| Crystal | Case | Functional | Remark | ⁶⁷Zn quadrupole coupling C_Q (eQV_zz/h) [MHz] |
|---|---|---|---|---|
| amorphous-phase InGaZnO4 | Zn atom (bonded to 5 O; 2.51 Å from the defect) at interstitial H (charge +1; as a hydroxyl; nearest metals Ga at 2.4 Å, Zn at 2.5 Å, Zn at 2.7 Å, Zn at 2.8 Å and Ga at 2.9 Å) | HSE06 on r²SCAN geometries | such values missed their lab check; a learned potential made the glass; includes a lasting rearrangement of the glass | 27.5 |